Computed values

Formula	Symmetry	System	Theory	E_vac − E_CBM [eV]
LiSnBr3	Cmc21	atomically thin sheet, 2-layer	MS2	3.49
Fr2Se	-	(110) film, about 15 Å thick, with Cs for the outermost Fr	r2SCAN	1.49